Simulation summary

Within G0W0@ωB97X-D3(BJ)//ωB97X-D3(BJ), gaseous RhO(OH) (name: hydroxooxorhodium) (remark: not checked against measurements) is found to have a binding energy of occupied level 13 counted down from the HOMO, degenerate levels counted once of 17.1 eV, a binding energy of occupied level 14 counted down from the HOMO, degenerate levels counted once of 28.2 eV, a binding energy of occupied level 15 counted down from the HOMO, degenerate levels counted once of 29.6 eV and a binding energy of occupied level 16 counted down from the HOMO, degenerate levels counted once of 30.4 eV.